Formula	Case	Method	Remark	Mean energy of the second-lowest Ta d level in the conduction band (above the valence band edge) [eV]	Bottom of the second-lowest Ta d level in the conduction band (above the valence band edge) [eV]	Top of the second-lowest Ta d level in the conduction band (above the valence band edge) [eV]	Filling of the second-lowest Ta d level in the conduction band [%]	Share on Ta of the second-lowest Ta d level in the conduction band [%]
heavily tantalum-doped ZnO (P63mc, 2.78% of the zinc replaced, 1.2×10²¹ dopant atoms/cm³)	periodic array of neutral dopants, at the undoped r2SCAN lattice, site symmetry 3m, no spin-orbit coupling	HSE06 on r²SCAN geometries	not checked against measurements; its carriers are neither clearly free nor bound	5.56	5.43	5.78	0.0	35
rhombohedral InGaZnO4 (R3m) with Ta substituting for 11.1% of the Ga (1.4×10²¹ dopants per cm³)	crystal with Ga and Zn in separate layers, periodic array of neutral dopants, at the undoped r2SCAN lattice, no spin-orbit coupling	TASK on r²SCAN geometries	not checked against measurements	4.56	4.51	4.74	0.0	70
tantalum-doped In2O3 (Ia-3) with [Ta_In] = 1.9×10²¹ cm⁻³ (6.25% of that sublattice)	periodic array of neutral dopants, site beside 6 O, at the undoped r2SCAN lattice, site symmetry 2, no spin-orbit coupling	LAK on r²SCAN geometries	not checked against measurements; another form is close in energy, and other methods may prefer it; its carriers just fill a band of the ordered array, and might be free in a random alloy	5.04	4.65	5.75	0.0	52